Simulation summary

With PBEsol, we obtain for SiMo4Ge7 (Pm, monoclinic) ((001) biaxial strain, ε = -0.5%) a unit-cell edge length a of 6.248 Å, a cell parameter along the b axis of 3.404 Å, a unit cell dimension c of 8.535 Å, a D_calc of 8.419 g/cm^3, a mean nearest-neighbour distance of 2.557 Å and a smallest first-neighbour distance of silicon of 2.478 Å. Calculations on alpha-LiFeO2-type LiInO2 (at p = 10 GPa) with PBEsol yield a volume change of -8.317 %. With r2SCAN, we obtain for Ti5Nb2NiSi8 (Pm) (+1% biaxial strain in the (001) plane) a V/N of 15 Å³ per atom. Calculations on L12 FePd3 (Pm-3m, cubic) with CHGNet 0.3.0 (machine-learned potential) yield a lowest optical phonon frequency at Γ (imaginary shown as negative) of 92.89 cm-1. With GW (G0W0 from PBE), we obtain for rock-salt RbBr (ε_[001] = -3%, uniaxial) a computed minimum direct band gap of 6.787 eV. Experimentally, unstrained RbBr (rocksalt, Fm-3m) has a band gap of 7.4 eV. Calculations on WMoSTe3 (P3m1, trigonal) (+2% axial strain along [1-100] at fixed cross-section) with rVV10 yield a mean nearest-neighbour distance of 2.667 Å, a smallest first-neighbour distance of molybdenum of 2.746 Å and a distance from molybdenum to the furthest atom in its first coordination sphere of 2.764 Å. Calculations on the rubidium aluminum hydride RbAlH4 (I-4m2, tetragonal) with B3LYP yield a computed band gap of 5.6 eV. With PBEsol, we obtain for Mg2Zn2S3Se (P3m1, trigonal) ((0001) biaxial strain, ε = -1.6%) a lattice strain Δd/d_0 of the (0001) planes of 1.256 %. With PBEsol+D3(BJ), we obtain for the potassium lithium bismuth chloride K2LiBiCl6 (P4/mmm, tetragonal) a V/N of 29 Å³ per atom. Calculations on InGa3N3As (P3m1, trigonal) (ε_[0001] = +2.4%, uniaxial) with PBEsol yield a unit-cell edge length a of 3.417 Å, a unit cell dimension c of 11.90 Å, a D_calc of 6.086 g/cm^3, a mean nearest-neighbour distance of 2.044 Å, a smallest first-neighbour distance of arsenic of 2.354 Å and a distance from arsenic to the furthest atom in its first coordination sphere of 2.560 Å. With PBEsol, we obtain for NbWFe2Ga4Ge4 (I-42m, tetragonal) (remark: not the ground state) a magnetic moment per atom of 0.3 μB per atom. Calculations on SnCuPF (P4/mmm) with WC yield a K_0 of 79 GPa. Calculations on the gallium aluminum arsenide Ga3AlAs4 (Pmm2, orthorhombic) with PBEsol yield a ΔE_f of -0.3 eV atom⁻¹. With PBE, we obtain for the potassium copper niobium nitride KCuNbN2 (P-4m2, tetragonal) ((100) biaxial strain, ε = +1.6%) a density of states within about 0.2 eV of the Fermi energy of 0.569 states/eV per atom, a strain energy of 2.676 meV/atom and a mean biaxial stress (tension positive) of 1.404 GPa. With PBE, we obtain for the tantalum niobium nitride Ta2NbN3 (Pmc2_1, orthorhombic) a unit-cell edge length a of 2.922 Å, a cell parameter along the b axis of 9.063 Å, a unit cell dimension c of 5.235 Å, a D_calc of 11.90 g/cm^3, a mean nearest-neighbour distance of 2.087 Å and a smallest first-neighbour distance of nitrogen of 2.036 Å. With PBE0@PBE, we obtain for an ultrathin sheet of Hf2Se3S (+1.6% uniaxial strain along the shortest lattice vector) a computed band gap of 2.0 eV.